First-principles data

crystal; symmetry; case; theory; remark; result; expt.
HfPd; Pm-3m; -; MACE-MPA-0 (machine-learned potential); -; volume 18.4 Å^3/atom; -
MgSnO₂; P4mm; at 2 GPa; HSE06@PBE; -; calculated band gap E_g 2.43 eV; -
CaCuP; P6₃/mmc; +0.75% biaxial strain in the (0001) plane; LAK; -; calculated minimum direct band gap 1.157 eV; -
TiN; Fm3̄m; on the lattice of HfN; PET-OMat-S (machine-learned potential); -; B_0 124 GPa; unstrained TiN (Fm-3m): bulk modulus 270 GPa (polycrystal, 298 K)
BaSrHfSnO₆; P4₂/mmc; -; DFT (PBEsol); -; formation energy from the elements -2.86 eV atom⁻¹; -
VTi3Si3Ge; Pm; -; PET-OMat-S (machine-learned potential); without LO-TO splitting; ω_max(Γ) 444 cm⁻¹; -
Sr₃CoC₇; Cmcm; -; DFT (PBE); -; formation energy from the elements 0.27 eV atom⁻¹; -
PbSnSTe; Pmm2; +0.5% biaxial strain in the (001) plane; DFT (r2SCAN); -; volume 31.4 Å^3/atom; -
Ga₅Sc₃N₈; P3m1; -; DFT (PBE); -; CBM effective mass 0.21 m₀; -
Li₃PS₄; I4̄2m; +2% uniaxial strain along [110], other dimensions held; DFT (PBEsol); -; "strain energy per atom 1.174 meV/atom; longitudinal stress in uniaxial tension (+) or compression (−) 0.965 GPa"; -
tetragonal BaTiO₃; P4mm; +1.5% biaxial strain in the (001) plane; hybrid DFT (HSE06); -; calculated band gap E_g 3.16 eV; unstrained BaTiO3 (tetragonal, P4mm): band gap 3.3 eV
Co3NiCu3Zn; P-6m2; at 6 GPa; DFT (PBEsol); -; "density of states within about 0.2 eV of the Fermi energy 0.801 states/eV per atom; spin polarization around the Fermi energy -51.99 %; maximum local spin moment 1.500 μB"; -
In2PBr; -; sheet, +1.2% biaxial strain in its plane; PBE+D3(BJ); -; EA 5.36 eV; -
HfGeSiN₄; Cm; +2.4% biaxial strain in the (001) plane; DFT (PBE); -; calculated band gap E_g 1.33 eV; -
Sr₂ZrRuO₆; C2/m; -; DFT (PBE); -; magnetic moment 0.20 μB per atom; -
Mn₂SeTe; P6̄m2; -; PET-OMat-S (machine-learned potential); -; volume 21.2 Å^3/atom; -